Calculated properties

Compound; Space group; Theory; Formation energy from the elements [eV/atom]
NaSbSe2; P2/c; PET-MAD-S 1.6 (machine-learned potential); -0.76